First-principles data

Crystal	Case	Functional	Remark	Formation energy from the neutral site as built (charge 0) [eV]
regular Si-Si bond near the interface of SiO2 on Si(001) under 1.5% biaxial tension	1.6 Å into the Si from interface 1, at a site bonded to 1 O + 3 Si, Fermi level at the VBM of Si	HISS	one site in one model; not checked against measurements	0.00